Simulation summary

Rb<sub>2</sub>HgSe<sub>2</sub> [#12] by r2SCAN+rVV10 → mean sound velocity (Debye average) 1.04 km s⁻¹, maximum sound velocity over all directions 2.75 km s⁻¹, minimum acoustic velocity v<sub>min</sub> over all propagation directions 0.56 km s⁻¹, Z<sub>ac</sub> (polycrystalline) 8.8 MRayl, κ<sub>min</sub> (Cahill, 300 K) 0.19 W m-1 K-1
LiLa<sub>7</sub>Ta<sub>7</sub>IO<sub>32</sub> [#1] by DFT-r2SCAN → mean sound velocity (Debye average) 3.17 km s⁻¹, maximum sound velocity over all directions 6.21 km s⁻¹, minimum acoustic velocity v<sub>min</sub> over all propagation directions 2.22 km s⁻¹, Z<sub>ac</sub> (polycrystalline) 39.2 MRayl, κ<sub>min</sub> (Cahill, 300 K) 0.96 W m-1 K-1